DFT results

orthorhombic CsNO<sub>3</sub>(100) surface (No. 59) by r2SCAN+rVV10 → surface formation energy 0.21 J/m2
SrLu5Al5SiO18 (P21) by r2SCAN → crystal density 7.86 g/cm³, energy above the convex hull of competing phases 64 meV/atom, crystal binding energy relative to isolated atoms 6.74 eV/atom
rhombohedral Ag<sub>2</sub>Cl<sub>6</sub>Sn (No. 148) by HSE06 → calculated E<sub>gap</sub> 3.23 eV
GaCrO3 (C2/m), (100) surface by r2SCAN → ionisation energy 5.37 eV
MgCdGe2N4 (Pc), against: water by G0W0 from r2SCAN → calculated electronic energy gap E<sub>g</sub> in the G0W0 approximation 3.24 eV
Mg4ThN4 (P2/c) by r2SCAN → heat of formation -0.89 eV/atom
orthorhombic Cu<sub>2</sub>HfK<sub>2</sub>Te<sub>4</sub> (No. 21), point defect H<sub>i</sub> by the study of a defect (r2SCAN, against HSE06's band edges) → formation energy of interstitial H⁺ with the Fermi level at the valence band maximum 1.30 eV, defect formation energy E<sub>f</sub> (E<sub>F</sub> at midgap, most favorable chemical potentials) 1.64 eV
cubic BaLa<sub>2</sub>O<sub>4</sub>(311) surface (No. 227) by r2SCAN+rVV10 → ionisation energy 3.45 eV
hexagonal Ge<sub>2</sub>Pd<sub>6</sub>S(11-21) surface (No. 189) by r2SCAN (remark: on the PdS side of (11−21), next to Pd) → dissociation barrier of adsorbed H<sub>2</sub> (r2SCAN) 0.14 eV, r2SCAN transition-state energy for H<sub>2</sub> dissociation -0.05 eV, adsorption energy ΔE<sub>ads</sub> of H<sub>2</sub> dissociated into neighboring fragments, calculated with r2SCAN -0.45 eV
orthorhombic O<sub>6</sub>Si<sub>2</sub>Ti (No. 43) by HSE06 → V/N 17.9 Å³ per atom
LaAg2AlTe4 (I-42m) by r2SCAN → crystal density 6.19 g/cm³, energy above the convex hull of competing phases 99 meV/atom, crystal binding energy relative to isolated atoms 3.53 eV/atom
monoclinic I<sub>8</sub>In<sub>2</sub>Pd (No. 12) by r2SCAN+rVV10 → crystal density 4.92 g/cm³, energy above the convex hull of competing phases 46 meV/atom, crystal binding energy relative to isolated atoms 2.42 eV/atom
orthorhombic As<sub>2</sub>BeSi (No. 33) by HSE06 → calculated E<sub>gap</sub> 1.32 eV
Mg4Cd10SiTe16 (I-42m) by r2SCAN+rVV10 → shear modulus μ 13 GPa, modulus of elasticity in tension 34 GPa
Na2Sr3(O2)4 (P-1) by HSE06 → calculated minimum direct band gap 5.11 eV, bandgap calculated with spin–orbit coupling (SOC) 5.03 eV, crystal density 3.92 g/cm³, energy above the convex hull of competing phases 37 meV/atom
tetragonal Al<sub>2</sub>Ca<sub>3</sub>O<sub>6</sub>(001) surface (No. 139) by the study of adsorption in HSE06+D4 (starting from r2SCAN's structures) → energy of adsorption of fluorine from D4-corrected HSE06 1.54 eV
tetragonal La<sub>3</sub>Sb<sub>2</sub>Sr (No. 129) by r2SCAN+rVV10 → shear modulus μ 28 GPa, modulus of elasticity in tension 70 GPa
hexagonal Bi<sub>2</sub>K<sub>4</sub>Pt<sub>3</sub> (No. 189) by r2SCAN → crystal density 7.99 g/cm³, energy above the convex hull of competing phases 171 meV/atom, crystal binding energy relative to isolated atoms 3.03 eV/atom, DOS at the Fermi level 0.48 per eV per atom
rhombohedral Se<sub>4</sub>Y<sub>2</sub>Zn (No. 166), point defect Va<sub>Se</sub><sup>0</sup>, under selenium-rich conditions by r2SCAN → defect formation energy 3.74 eV
La13Nd6O28 (R3m) by r2SCAN → crystal density 6.79 g/cm³, energy above the convex hull of competing phases 32 meV/atom
KEr2CuS4 (Cmcm), (011) surface by r2SCAN → surface formation energy 0.67 J/m2
cubic Pd<sub>16</sub>Sc<sub>6</sub>Si<sub>7</sub> (No. 225) by r2SCAN → shear modulus μ 62 GPa, modulus of elasticity in tension 161 GPa
YHf2ZrN4 (P63/mmc), (10-12) surface by r2SCAN → WF 2.96 eV
AlTi6O3 (P-3m1), (01-12) surface by r2SCAN → WF 3.48 eV
monoclinic Al<sub>2</sub>Ba<sub>2</sub>S<sub>5</sub> (No. 15) by HSE06 → calculated E<sub>gap</sub> 4.31 eV
Cs2AuH2 (I4/mmm) by r2SCAN+rVV10 → shear modulus μ 3 GPa, modulus of elasticity in tension 8 GPa
tetragonal B<sub>2</sub>O<sub>4</sub>Zn (No. 122) by HSE06 → calculated E<sub>gap</sub> 5.65 eV
triclinic K<sub>2</sub>Mo<sub>2</sub>O<sub>7</sub> (No. 2) by PBEsol → bulk elastic modulus 25 GPa
SrLaAlGeO6 (P4/nmm) by HSE06 → calculated minimum direct band gap 5.19 eV, bandgap calculated with spin–orbit coupling (SOC) 5.19 eV
hexagonal Al<sub>17</sub>C<sub>18</sub>ReZr<sub>36</sub> (No. 187) by r2SCAN → crystal density 5.54 g/cm³, energy above the convex hull of competing phases 78 meV/atom, crystal binding energy relative to isolated atoms 6.41 eV/atom, DOS at the Fermi level 0.37 per eV per atom
orthorhombic Ir<sub>2</sub>O<sub>7</sub>Tl<sub>2</sub>(031) surface (No. 74) by r2SCAN → surface formation energy 1.12 J/m2
Bi2MgTe4 (C2/m) by HSE06 with spin-orbit coupling → calculated E<sub>gap</sub> 0.85 eV